Q: What does r2SCAN+rVV10 give for CH₄ on a GaN(101̄0) slab terminated by one NH₂ per top Ga atom and one H per top N atom (coverage 1.01 per nm², intact)?
A: The shortest nonbonded distance from adsorbate H to surface H is 2.44 Å and the largest change in C-H bond length on adsorption is 0.003 Å.

Task: estimate the PBEsol ΔSCF on r2SCAN+rVV10 geometries result for a surface Ti atom (bonded to 5 O, and to N of the adsorbate; 0.7 Å below the adsorbate-free surface's top heavy atom) beside intact adsorbed NH3 on TiO₂(101) (anatase, clean surface) (coverage 0.86 per nm²) (remark: its calibration, in a metal, may not carry over; less sure for a transition metal in a compound).
Answer: core-level Ti 2p3/2 binding energy (from the vacuum level of the adsorbate-free surface, calibrated to one measured line) 463.01 eV

Task: estimate the r²SCAN result for vacancy-assisted cadmium migration in Al₃Ni₂ (space group P3̄m1) (starting from Cd on Ni's site and a vacancy of Ni, whose lowest pair has Cd moved to Al's site) (remark: this method missed its lab check; an upper bound).
Answer: activation energy of diffusion at a fixed vacancy concentration 2.25 eV

Task: estimate the r2SCAN with HSE06 band edges result for beryllium at the yttrium position in rhombohedral YOF (remark: the carriers may be the host's own; a charge may not be stable; the host's gap may be too narrow; the carriers probably lie mostly on the host's atoms; this method missed its lab check).
Answer: transition level above valence band (+3/+1) 0.99 eV and transition level below conduction band (+3/+1) 5.65 eV

Q: What does r2SCAN on HSE06 geometries give for N on O's site next to a vacancy of O in hexagonal La2O3 (space group P-3m1) (charge 0, spin 1/2, on the O site with 6 La at a mean 2.73 Å and the O site with 4 La at a mean 2.39 Å, about Cs symmetry)?
A: The net spin on all the La atoms is 0.75 electrons, the net spin on all the N atoms is 0.03 electrons and the net spin on all the O atoms is 0.22 electrons.

Q: What does ωB97M-V/SMD//B3LYP-D4 give for the second transition state in the aqueous cleavage of the Si-O bond of SiF3-OZr(OH)3 (a cluster model of a silicate of Zr) by HF2⁻ (3 further explicit waters, etchant at 1 mol/L, associative path; at this point: H transfer)?
A: The Si-O Wiberg bond order (bond to the leaving group) is 0.71, the intrinsic atomic orbital charge on the central Si is 2.03 e and the intrinsic atomic orbital charge on the leaving O is -0.94 e.

Task: estimate the r2SCAN on r2SCAN+rVV10 geometries result for a surface Ru atom (bonded to 9 Ru, and to Al of the adsorbate; level with the adsorbate-free surface's top heavy atom; one of 3 alike) beside the adsorbed product of the step AlMe2* → AlMe* + Me* (earlier: AlMe3 monomer dissociates at its bond to Me) on bare Ru(0001) surface (coverage 0.99 per nm²) (remark: one Me had left the Al atom beforehand, which the equation doesn't show; the product may have lower forms).
Answer: Bader charge of Ru (ground state) -0.44 e, Bader charge of Ru (with the core hole, counting its charge) -0.66 e and range of the initial-state Ru 3d5/2 shifts over the like atoms (highest less lowest) 0.07 eV

Q: What does PBE0-D3(BJ)/SMD//B3LYP-D4 with no outer waters and a literature proton hydration energy give for the cathodic half-reaction [TiF₆]²⁻ + e⁻ → [TiF₆]³⁻ in aqueous medium (remark: the same calculation in ωB97M-V/SMD missed its lab check; the method's mean absolute error on like measurements is 0.38 V)?
A: The standard reduction potential vs SHE is -1.81 V.

Q: What does LAK on r2SCAN geometries give for an O atom (bonded to 3 In and 1 Zn; 3.40 Å from the defect) at an O vacancy with one H 4.0 Å away (charge -1; as H on metal; the missing O was bonded to 2 In and 2 Zn; the metals nearest to the vacant site are Ga at 1.6 Å, In at 1.6 Å, Zn at 2.1 Å, Ga at 3.2 Å and Zn at 3.4 Å) in amorphous indium gallium zinc oxide with an atomic ratio of In:Ga:Zn = 3:1:1 (remark: such values missed their lab check; a learned potential made the glass; it may ionize in a larger cell; metals trap two of the electrons, and in HSE06 such forms are almost never as stable as charge +1)?
A: The quadrupole coupling C_Q of ¹⁷O is -1.67 MHz.

Task: estimate the LDA result for a BP/MoSSe heterobilayer (BP above, MoSSe ordered Se–Mo–S bottom to top) in the AbA Ba stacking (sites lettered from the bottom, anions in capitals, strained to a common lattice) (remark: not checked against measurements).
Answer: valence band maximum relative to the vacuum above -5.341 eV and conduction band minimum relative to the vacuum above -4.504 eV

Task: estimate the r2SCAN+rVV10 result for a C atom (in a molecule with no bond to the surface; bonded to H and 2 C; one of 2 alike) of intact adsorbed Pd(acac)2 on (101) face of alpha-cristobalite SiO₂ carrying 4.9 hydroxyls per square nanometre as single silanols (coverage 0.61 per nm²).
Answer: bond length C-H 1.08 Å, shortest bond length C-C 1.39 Å, longest bond length C-C 1.40 Å and height above the adsorbate-free surface's top heavy atom 1.9 Å

Q: What does rev-vdW-DF2//r2SCAN+rVV10 give for NiCp2 adsorbed on bare monoclinic ZrO2(-111) (coverage 0.75 per nm², intact) (remark: not checked against measurements)?
A: The adsorption energy (negative if bound) is -0.83 eV.

Q: What does PBEsol on HSE06 geometries give for gallium at the indium position paired with gallium at the indium position in c-In₂O₃ (charge +1, spin 1/2, on the In site with 6 O at a mean 2.18 Å and the In site with 6 O at a mean 2.19 Å, about C1 symmetry, nucleus: In with 6 O at 2.12 to 2.31 Å, 2.31 Å from the atom with the most spin) (remark: the isotropic part lacks core polarization)?
A: The isotropic ¹¹⁵In hyperfine coupling a is -54.4 MHz and the axial ¹¹⁵In hyperfine coupling b (A∥ = a + 2b) is -2.14 MHz.

Q: What does HISS give for an O vacancy with added NH near the interface of HfO2/SiO2 on Si(001) (model 2) (0.0 Å into the Si from interface 1, the upper (001) face of Si against SiO2) (remark: one site in one model; shallow levels aren't counted)?
A: The stable charge across the gap of Si is 0.00 e.

Task: estimate the r2SCAN+rVV10 on r2SCAN geometries result for amorphous HfAl₂O₅ with one added Na atom (Fermi level at mid-gap) (remark: not checked against measurements; a learned potential made the glass).
Answer: most stable charge state 1 e

Task: estimate the PBEsol result for Sr/W co-substituted Pca2₁ ZrO₂ (Sr on 6.25% of cation sites, W on 6.25% of cation sites) (stress-free, one quasi-random Zr28Sr2W2O64 cell, uniform polarization reversal through the tetragonal structure) (remark: not checked against measurements).
Answer: energy of the reversed state relative to the start, with the dopants left in place -11.4 meV per formula unit and spontaneous polarization (half the charge switched along c) 51.4 μC/cm²

Task: estimate the r²SCAN result for fluorine at the oxygen position paired with an interstitial hydrogen atom in ZrHfO₄ (space group Pc) (on the O site with 1 Hf + 2 Zr neighbours at a mean 2.11 Å, net spin 0 μB at charge +2 and 1 μB at charge +1) (remark: one charge is never the lowest (negative U); the pair isn't bound at some charges; such energies were too low in their lab check).
Answer: vertical photoionization energy (electron release from charge +1) 0.97 eV

Q: What does rev-vdW-DF2//r2SCAN+rVV10 give for the reaction O-H* + SiH4 → O-SiH3* + H2 (first ligand exchange) on hydroxylated monoclinic HfO₂(1̄11) surface bearing 2.3 terminal OH and 2.3 bridging OH per nm² (1.31 nm² cell) (remark: not checked against measurements)?
A: The adsorption energy before reaction (negative if bound) is -0.23 eV, the reaction energy (from the separated reactants to the separated products) is -1.00 eV, the reaction energy (from the separated reactants to the separated products, at the best site found) is -0.96 eV, the reaction energy (from the separated reactants to the adsorbed products, before desorption) is -1.04 eV and the desorption energy of the gaseous product is 0.04 eV.

Task: estimate the PBEsol on r2SCAN geometries result for interstitial molybdenum (Moᵢ) diffusion in HfB₂ (space group P6/mmm) (remark: not checked against measurements).
Answer: energy of the true interstitial above the lowest form, where it takes a host atom's site 0.97 eV

Task: estimate the DD-PBE0 on HSE06 geometries result for hafnium at the aluminum position paired with an aluminum vacancy in wurtzite AlN (space group P6₃mc) (charge -1, spin 1/2, about C1 symmetry, nucleus: N with 4 Al at 1.89 to 1.90 Å, 2.89 Å from the atom with the most spin).
Answer: isotropic ¹⁴N hyperfine coupling a 4.32 MHz, axial ¹⁴N hyperfine coupling b (A∥ = a + 2b) 2.05 MHz, quadrupole coupling eQVzz/h of ¹⁴N -0.06 MHz and net spin on the atom (in its Voronoi cell) 0.035 electrons

Q: What does HSE06 on r2SCAN geometries give for an O atom (bonded to 3 Ga; 3.84 Å from the defect) at interstitial H (charge +1; as a hydroxyl; nearest metals Ga at 2.3 Å, Zn at 2.4 Å, Zn at 2.8 Å, Ga at 3.0 Å and Ga at 3.3 Å) in amorphous Ga-Zn-O with Ga:Zn = 5:1 (remark: such values missed their lab check; a learned potential made the glass)?
A: The quadrupole coupling C_Q of ¹⁷O is 5.94 MHz.

Q: What does PBEsol ΔSCF on r2SCAN geometries give for oxygen at the phosphorus position paired with silicon at the indium position in ZB InP (charge +2, atom: Si with 1 O at 1.63 Å and 3 P at 2.30 to 2.35 Å, part of the defect) (remark: such values missed their lab check; one k-point can split like atoms by about 0.3 eV; the frozen core may make Si's shifts 10 to 20% too large)?
A: The core-level Si 2p binding-energy shift (relative to Si on In's site at charge +1) is 0.25 eV.

Q: What does ωB97X-D3(BJ) give for the saddle point for the gas-phase Ti(CH₃)Cl₃ + N₂H₄ → Ti(NH₂NH)(CH₃)Cl₂ + HCl protonolysis reaction (singlet path)?
A: The Ti-Cl distance (breaking bond) is 3.98 Å, the Ti-Cl Mayer bond order (breaking bond) is 0.03, the H-N distance (breaking bond) is 1.24 Å, the H-N Mayer bond order (breaking bond) is 0.47, the Ti-N distance (forming bond) is 1.99 Å and the Ti-N Mayer bond order (forming bond) is 1.21.

Task: estimate the G0W0@ωB97X-D3(BJ)//ωB97X-D3(BJ) result for gaseous Si(NH2)2 (name: diamidosilicon).
Answer: binding energy of occupied level 7 (counted from the highest, with levels of like energy grouped) 17.4 eV

Task: estimate the RPBE result for Zn cluster with 6 atoms on Co(0001) (lowest flat-lying form).
Answer: shortest Zn-Zn distance within the cluster 2.65 Å, shortest distance to a surface Co atom 2.47 Å, net Bader charge on the cluster 0.47 e, net Hirshfeld spin moment on the cluster 0.0 μB and adhesion energy against the free cluster frozen in this shape (positive if bound) 6.12 eV

Q: What does LDA give for Y-doped tetragonal (P42/nmc) HfO₂ with Y on 6.25% of cation sites and compensating vacancies on 1.56% of O sites (clamped to the polar phase's (001) plane at -3% biaxial strain, in its own lowest orientation, one quasi-random Hf30Y2O63 cell) (remark: the same calculation in r2SCAN+rVV10 missed its lab check)?
A: The energy relative to the polar Pca21 film is -3.1 meV per formula unit.

Q: What does harmonic transition-state theory on RPBE//rev-vdW-DF2 give for cyclo[C(CH₂CH₃)CH₂CH₂CH₂CH]* → cyclo[C(CH₂CH₃)CH₂CH₂CHCH]* + H* on Ir(100)?
A: The log10 of the forward rate constant in s⁻¹ (200 °C) is 8.3, the log10 of the forward rate constant in s⁻¹ (300 °C) is 9.2, the log10 of the forward rate constant in s⁻¹ (400 °C) is 9.8, the log10 of the backward rate constant in s⁻¹ (300 °C, per site at unit coverages) is 6.0 and the log10 of the reaction probability per collision from the gas (300 °C) is -7.7.

Q: What does PBEsol give for Ga/V co-doped tetragonal ZrO₂ (P42/nmc) with 3.12% Ga and 3.12% V on the cation sites (stress-free, one quasi-random Zr30GaVO64 cell) (remark: not checked against measurements)?
A: The mean optical permittivity is 5.61.

Q: What does r2SCAN+rVV10 give for a surface F atom (bonded to Si, and to Al of the adsorbate; level with the adsorbate-free surface's top heavy atom) beside intact adsorbed AlMe2(OiPr) on Si(100)-(2×1), with one F on each dimer atom (coverage 0.85 per nm²) (remark: at best metastable, as a reacted form is lower)?
A: The bond length F-Si is 1.75 Å and the bond length F-Al (to the adsorbate) is 1.86 Å.

Q: What does PBEsol on r2SCAN geometries give for vacancy-assisted iridium migration in W (space group Im3̄m) (on W's site, paired with a vacancy of W) (remark: not checked against measurements)?
A: The migration barrier (in all three dimensions) is 1.67 eV, the top of the highest hop in which the guest moves (above the lowest guest-vacancy pair) is 1.16 eV and the solute-vacancy binding energy (positive if they attract) is 0.72 eV.

Q: What does ωB97M-V/SMD//B3LYP-D4 give for Ti–N bond cleavage in Ti(OH)₃-NHTi(OH)₃ (a cluster model of an oxidized titanium nitride surface) by H₂SO₄ in aqueous solution (3 further explicit waters, etchant at 1 mol/L, its parts already together, a path on which the metal first binds the new group) (remark: this method missed its lab check; the metal has fewer neighbors than in many solids, so may react far more easily than its film; the metal may hold too few waters; ωB97M-V's barriers on metals are below measured ones; forms with a further bridge, which can be much lower, were left out)?
A: The gas-phase electronic part of the Gibbs energy barrier at 25 °C is 124.9 kJ/mol, the continuum solvation part of the Gibbs energy barrier at 25 °C is -78.2 kJ/mol, the zero-point part of the Gibbs energy barrier at 25 °C is -13.8 kJ/mol, the thermal enthalpy part of the Gibbs energy barrier at 25 °C is 2.8 kJ/mol and the entropic (-TΔS) part of the Gibbs energy barrier at 25 °C is -6.3 kJ/mol.

Q: What does DD-r2SCAN give for carbon at the aluminum position paired with chlorine at the oxygen position in alpha-Al₂O₃ (space group R3̄c) (in its lowest form at each charge) (remark: not checked against measurements)?
A: The relaxation volume (charge 0) is 11.5 Å³, the slope of the formation energy with tensile biaxial strain in the (001) plane (charge 0) is -328 meV/%, the slope of the formation energy with tensile strain under uniaxial stress along [100] (charge 0, minimum over orientations) is -159 meV/% and the slope of the formation energy with tensile strain under uniaxial stress along [100] (charge 0, maximum over orientations) is -71 meV/%.